First-principles data

## orthorhombic WRuIr2O8 [Cmm2], V_Ir× center (site 2 of 2), 24 atoms per supercell
r²SCAN results
mean outward shift of the defect site's first shell of neighbours: 0.144 Å
largest shift of a host atom: 0.270 Å